Computed values

DFT-PBEsol predicts that Mg-substituted ZnS in the zinc blende structure, with a Mg cation site fraction of 4.17% (zero stress, one Zn46Mg2S48 special quasirandom structure (SQS)) (remark: not checked against measurements) has an energy relative to the wurtzite-type (B4) structure of -4.7 meV per formula unit.